Calculated properties

hexagonal AgBaP (P6_3/mmc, no. 194) was studied in DFT (PBEsol), where its formation enthalpy equals -0.78 eV atom⁻¹.